Computed values

1. ordered Hf<sub>0.5</sub>Ti<sub>0.5</sub>Al in P4/mmm, tetragonal, neutral hydrogen at an interstitial site (H<sub>i</sub>), supercell size: 32 atoms: HISS D(E) averaged from about 0.4 eV below to about 0.4 eV above E<sub>F</sub> 0.430 states/eV per atom